Calculated properties

(010) monoclinic PbSnSTe surface in No. 11, thickness t = 8.6 Å | PBEsol (remark: doubtful: this method may have relaxed the cell to another structure than the given one) | computed direct band gap 0.837 eV
monoclinic MgZn2Te3 in No. 4, Au-on-Zn substitution (site 1 of 2), site fraction 1/8 | SevenNet-l3i5 (machine-learned potential) | substitution energy E_sub 1.08 eV
BaPdS2 in Cmcm, (110) surface, 11.3 Å film | r²SCAN | E_vac − E_CBM 2.80 eV
Sr2Pt3Sn in R-3m, Ba substituting for Sr, 1 in 8 | r2SCAN+rVV10 (remark: doubtful: it includes the strain energy of another functional's geometry) | substitution energy E_sub 0.33 eV
(100) orthorhombic TaPt2Ni surface in No. 59, thickness t = 6.6 Å | r2SCAN+rVV10 | mean density of states in a window of roughly ±0.2 eV centred on E_F 0.433 states/eV per atom
(110) tetragonal Ti3WIr2 surface in No. 123, thickness t = 8.8 Å | HSE06 | work function 4.50 eV
tetragonal MgZr2In in No. 139 | PBEsol (remark: without LO-TO splitting) | highest-frequency Γ mode without LO–TO splitting 279 cm^-1
(11-20) trigonal SrCuO6I surface in No. 149, thickness t = 10.3 Å | HSE06 (remark: doubtful: it includes the strain energy of another functional's geometry) | surface energy σ 0.94 J/m2
tetragonal Ti2SiAs3 in No. 115, Hf-on-Ti substitution, site fraction 1/8 | PBEsol | mean density of states in a window of roughly ±0.4 eV centred on E_F 0.328 states/eV per atom
MgZn7O8 in C2, neutral Zn vacancy (site 4 of 4), 32-atom cell, from the pure elements | SevenNet-l3i5 (machine-learned potential) | ΔE_f 5.29 eV
YSc4AlN6 in Cm, neutral Sc vacancy (site 4 of 4), 24-atom cell, from the pure elements | optB86b-vdW (remark: doubtful: it includes the strain energy of another functional's geometry) | ΔE_f 9.94 eV
tetragonal BeZnSnGeP4 in No. 82 | PET-OMAD-S (machine-learned potential) | elastic constant C44 59.67 GPa | maximum phonon frequency at Γ (simulation cell) 553.3 cm^-1 | Be2SnGeP4–Zn2SnGeP4 mixing energy (I-4 endmembers as reference) 13.24 meV per atom | ν (Hill average) 0.254 | v_L (polycrystal) 5.806 km s⁻¹ | shear sound speed (polycrystalline) 3.335 km s⁻¹